Simulation summary

| formula | space group | functional | elastic constant (C11) [GPa] | elastic constant (C12) [GPa] | elastic constant (C13) [GPa] | elastic constant (C22) [GPa] | elastic constant (C23) [GPa] | elastic constant (C33) [GPa] |
|---|---|---|---|---|---|---|---|---|
| InMoO4 | C2/c | r2SCAN+U | 311 | 91.2 | 188 | 178 | 124 | 280 |